First-principles data

* amorphous SiO2 with 4.1 OH/nm², reaction O-H* + RuO4 → O-RuO3(OH)* at a full inhibitor layer of pivalic acid (bound by tBuCOOH + OH* → C5H9O2* + H2O; 2.8 per nm²), less one molecule per cell,, 1.45 nm² periodic slab model: HSE06-D3(BJ)//r²SCAN+rVV10 (remark: not checked against measurements; one patch of a glass that a learned potential made; the slab has a lower form) E_TS relative to the separated reactants 0.95 eV, activation barrier from the adsorbed state 1.54 eV, change in transition-state energy on inhibition, inhibited minus uninhibited, most favourable site on each surface 0.14 eV